{"formula": "free pair of neutral sodium and magnesium atoms", "case": "lowest-energy state found, separate α and β spatial orbitals", "xc": "scalar-relativistic r2SCAN", "⟨S²⟩ at 0.1 Å": 3.75, "⟨S²⟩ at 0.125 Å": 0.76, "⟨S²⟩ at 0.15 Å": 0.75, "⟨S²⟩ at 0.2 Å": 0.75, "⟨S²⟩ at 0.25 Å": 0.77, "⟨S²⟩ at 0.3 Å": 0.77}
{"formula": "free pair of neutral oxygen and nickel atoms", "case": "lowest-energy state found, separate α and β spatial orbitals", "xc": "scalar-relativistic r2SCAN", "⟨S²⟩ at 0.125 Å": 0.00, "⟨S²⟩ at 0.15 Å": 0.00, "⟨S²⟩ at 0.2 Å": 0.00, "⟨S²⟩ at 0.25 Å": 0.00, "⟨S²⟩ at 0.3 Å": 0.00, "⟨S²⟩ at 0.35 Å": 0.00}
{"formula": "free pair of neutral magnesium and phosphorus atoms", "case": "lowest-energy state found, separate α and β spatial orbitals", "xc": "scalar-relativistic r2SCAN", "⟨S²⟩ at 0.125 Å": 3.75, "⟨S²⟩ at 0.15 Å": 3.75, "⟨S²⟩ at 0.2 Å": 0.75, "⟨S²⟩ at 0.25 Å": 0.75, "⟨S²⟩ at 0.3 Å": 0.80, "⟨S²⟩ at 0.35 Å": 1.48}
{"formula": "free pair of neutral tellurium and barium atoms", "case": "lowest-energy state found, separate α and β spatial orbitals", "xc": "scalar-relativistic r2SCAN", "⟨S²⟩ at 0.8 Å": 6.01, "⟨S²⟩ at 0.9 Å": 3.04, "⟨S²⟩ at 1 Å": 2.00, "⟨S²⟩ at 1.1 Å": 2.01, "⟨S²⟩ at 1.2 Å": 2.01, "⟨S²⟩ at 1.3 Å": 2.01}
{"formula": "free pair of neutral scandium and zirconium atoms", "case": "lowest-energy state found, separate α and β spatial orbitals", "xc": "scalar-relativistic r2SCAN", "⟨S²⟩ at 0.6 Å": 0.76, "⟨S²⟩ at 0.7 Å": 0.76, "⟨S²⟩ at 0.8 Å": 0.76, "⟨S²⟩ at 0.9 Å": 0.75, "⟨S²⟩ at 1 Å": 3.76, "⟨S²⟩ at 1.1 Å": 3.76}
{"formula": "free pair of neutral neon and silicon atoms", "case": "lowest-energy state found, separate α and β spatial orbitals", "xc": "scalar-relativistic r2SCAN", "⟨S²⟩ at 0.35 Å": 0.00, "⟨S²⟩ at 0.4 Å": 0.00, "⟨S²⟩ at 0.45 Å": 0.00, "⟨S²⟩ at 0.5 Å": 0.00, "⟨S²⟩ at 0.6 Å": 2.01, "⟨S²⟩ at 0.7 Å": 2.01}
{"formula": "free pair of neutral manganese and technetium atoms", "case": "lowest-energy state found, separate α and β spatial orbitals", "xc": "scalar-relativistic r2SCAN", "⟨S²⟩ at 0.6 Å": 6.01, "⟨S²⟩ at 0.7 Å": 2.06, "⟨S²⟩ at 0.8 Å": 2.09, "⟨S²⟩ at 0.9 Å": 2.13, "⟨S²⟩ at 1 Å": 2.04, "⟨S²⟩ at 1.1 Å": 2.11}
{"formula": "free pair of neutral boron and potassium atoms", "case": "lowest-energy state found, separate α and β spatial orbitals", "xc": "scalar-relativistic r2SCAN", "⟨S²⟩ at 0.3 Å": 0.00, "⟨S²⟩ at 0.35 Å": 0.00, "⟨S²⟩ at 0.4 Å": 0.00, "⟨S²⟩ at 0.45 Å": 0.00, "⟨S²⟩ at 0.5 Å": 0.00, "⟨S²⟩ at 0.6 Å": 2.01}
{"formula": "free pair of neutral indium and iodine atoms", "case": "lowest-energy state found, separate α and β spatial orbitals", "xc": "scalar-relativistic r2SCAN", "⟨S²⟩ at 0.35 Å": 0.00, "⟨S²⟩ at 0.4 Å": 0.00, "⟨S²⟩ at 0.45 Å": 0.00, "⟨S²⟩ at 0.5 Å": 0.00, "⟨S²⟩ at 0.6 Å": 6.01, "⟨S²⟩ at 0.7 Å": 6.01}
{"formula": "an isolated pair of neutral N and Bi atoms", "case": "lowest electronic state found, spin-unrestricted", "xc": "scalar-relativistic r2SCAN", "⟨S²⟩ at 0.5 Å": 2.01, "⟨S²⟩ at 0.6 Å": 2.01, "⟨S²⟩ at 0.7 Å": 2.01, "⟨S²⟩ at 0.8 Å": 2.01, "⟨S²⟩ at 0.9 Å": 2.01, "⟨S²⟩ at 1 Å": 2.01}
{"formula": "an isolated pair of neutral Be and Co atoms", "case": "lowest electronic state found, spin-unrestricted", "xc": "scalar-relativistic r2SCAN", "⟨S²⟩ at 0.1 Å": 0.75, "⟨S²⟩ at 0.125 Å": 0.75, "⟨S²⟩ at 0.15 Å": 0.75, "⟨S²⟩ at 0.2 Å": 0.75, "⟨S²⟩ at 0.25 Å": 0.75, "⟨S²⟩ at 0.3 Å": 0.75}
{"formula": "free pair of neutral gallium and iodine atoms", "case": "lowest-energy state found, separate α and β spatial orbitals", "xc": "scalar-relativistic r2SCAN", "⟨S²⟩ at 0.7 Å": 0.00, "⟨S²⟩ at 0.8 Å": 0.00, "⟨S²⟩ at 0.9 Å": 0.00, "⟨S²⟩ at 1 Å": 0.00, "⟨S²⟩ at 1.1 Å": 0.00, "⟨S²⟩ at 1.2 Å": 0.00}
{"formula": "an isolated pair of neutral Ne and Fe atoms", "case": "lowest electronic state found, spin-unrestricted", "xc": "scalar-relativistic r2SCAN", "⟨S²⟩ at 0.15 Å": 2.01, "⟨S²⟩ at 0.2 Å": 2.01, "⟨S²⟩ at 0.25 Å": 2.01, "⟨S²⟩ at 0.3 Å": 0.00, "⟨S²⟩ at 0.35 Å": 2.24, "⟨S²⟩ at 0.4 Å": 2.09}
{"formula": "free pair of neutral tin and tantalum atoms", "case": "lowest-energy state found, separate α and β spatial orbitals", "xc": "scalar-relativistic r2SCAN", "⟨S²⟩ at 0.9 Å": 0.77, "⟨S²⟩ at 1 Å": 0.75, "⟨S²⟩ at 1.1 Å": 0.75, "⟨S²⟩ at 1.2 Å": 3.78, "⟨S²⟩ at 1.3 Å": 3.79, "⟨S²⟩ at 1.4 Å": 3.79}
{"formula": "free pair of neutral nitrogen and copper atoms", "case": "lowest-energy state found, separate α and β spatial orbitals", "xc": "scalar-relativistic r2SCAN", "⟨S²⟩ at 1.5 Å": 2.02}
{"formula": "an isolated pair of neutral Rb and Hg atoms", "case": "lowest electronic state found, spin-unrestricted", "xc": "scalar-relativistic r2SCAN", "⟨S²⟩ at 1.4 Å": 0.76, "⟨S²⟩ at 1.5 Å": 0.76, "⟨S²⟩ at 1.6 Å": 0.76, "⟨S²⟩ at 1.8 Å": 0.76, "⟨S²⟩ at 2 Å": 0.76, "⟨S²⟩ at 2.2 Å": 0.75}
{"formula": "free pair of neutral cadmium and hafnium atoms", "case": "lowest-energy state found, separate α and β spatial orbitals", "xc": "scalar-relativistic r2SCAN", "⟨S²⟩ at 2.6 Å": 2.19, "⟨S²⟩ at 2.8 Å": 2.17}
{"formula": "free pair of neutral neon and niobium atoms", "case": "lowest-energy state found, separate α and β spatial orbitals", "xc": "scalar-relativistic r2SCAN", "⟨S²⟩ at 1.8 Å": 8.75, "⟨S²⟩ at 2 Å": 8.75, "⟨S²⟩ at 2.2 Å": 8.75, "⟨S²⟩ at 2.4 Å": 8.75, "⟨S²⟩ at 2.6 Å": 8.75}
{"formula": "free pair of neutral zinc and germanium atoms", "case": "lowest-energy state found, separate α and β spatial orbitals", "xc": "scalar-relativistic r2SCAN", "⟨S²⟩ at 2 Å": 2.01, "⟨S²⟩ at 2.2 Å": 2.01}
{"formula": "free pair of neutral boron and barium atoms", "case": "lowest-energy state found, separate α and β spatial orbitals", "xc": "scalar-relativistic r2SCAN", "⟨S²⟩ at 1.6 Å": 0.77, "⟨S²⟩ at 1.8 Å": 0.77, "⟨S²⟩ at 2 Å": 3.76, "⟨S²⟩ at 2.2 Å": 3.76}
{"formula": "free pair of neutral silicon and thallium atoms", "case": "lowest-energy state found, separate α and β spatial orbitals", "xc": "scalar-relativistic r2SCAN", "⟨S²⟩ at 0.25 Å": 0.76, "⟨S²⟩ at 0.3 Å": 0.75, "⟨S²⟩ at 0.35 Å": 0.75, "⟨S²⟩ at 0.4 Å": 0.75, "⟨S²⟩ at 0.45 Å": 0.75, "⟨S²⟩ at 0.5 Å": 0.75}
{"formula": "free pair of neutral calcium and rhodium atoms", "case": "lowest-energy state found, separate α and β spatial orbitals", "xc": "scalar-relativistic r2SCAN", "⟨S²⟩ at 0.25 Å": 0.77, "⟨S²⟩ at 0.3 Å": 0.75, "⟨S²⟩ at 0.35 Å": 3.76, "⟨S²⟩ at 0.4 Å": 3.76, "⟨S²⟩ at 0.45 Å": 0.75, "⟨S²⟩ at 0.5 Å": 0.75}
{"formula": "free pair of neutral magnesium and copper atoms", "case": "lowest-energy state found, separate α and β spatial orbitals", "xc": "scalar-relativistic r2SCAN", "⟨S²⟩ at 0.15 Å": 0.76, "⟨S²⟩ at 0.2 Å": 0.76, "⟨S²⟩ at 0.25 Å": 0.76, "⟨S²⟩ at 0.3 Å": 0.76, "⟨S²⟩ at 0.35 Å": 0.76, "⟨S²⟩ at 0.4 Å": 0.75}
{"formula": "free pair of neutral zirconium and technetium atoms", "case": "lowest-energy state found, separate α and β spatial orbitals", "xc": "scalar-relativistic r2SCAN", "⟨S²⟩ at 1.3 Å": 0.75, "⟨S²⟩ at 1.4 Å": 0.75, "⟨S²⟩ at 1.5 Å": 0.75, "⟨S²⟩ at 1.6 Å": 0.75, "⟨S²⟩ at 1.8 Å": 0.75, "⟨S²⟩ at 2 Å": 1.09}